First-principles data

Formula  Case  Theory  Remark  Newly formed Cl-Si bond length in the product [Å]
methylated a-SiO2 (SiOCH model) with 2.8 Si-CH3 and 1.4 OH per nm²  reaction C2H3O2* + HCl → AcOH + Cl* at a full inhibitor layer of acetic acid (bound by AcOH + OH* → C2H3O2* + H2O; 0.7 per nm²), 1.45 nm² of surface per supercell  r2SCAN+rVV10  one patch of a glass that a learned potential made; the slab may have a lower form  2.03
Si(100)-(2×1), with one NH2 and one H on each dimer, and every NH2 on the same side of the row  reaction MoCl5 → MoCl5* (in which the surface's Si-Si bond parts), 1.18 nm² cell  r2SCAN+rVV10  other bonds change too  2.11